Computed values

| crystal | space group | functional | energy of mixing from HfSHBr and HfTeHBr in the R3m structure [meV/atom] |
|---|---|---|---|
| Hf2TeSH2Br2 | #6 | HSE06+D3 | 2.833 |